DFT results

With WC, we obtain for RuO2 [C2/m] (+0.5% biaxial strain in the (001) plane) a N(E) within ~0.2 eV of E_F of 0.553 states/eV per atom.

With r2SCAN, we obtain for V3Se4 [P-1] (uniaxial [001] strain of +1.5%) (remark: doubtful: it relaxed to a cell whose proportions differ from the given one's by over 8%) a net magnetization of 0.6 Bohr magnetons per atom.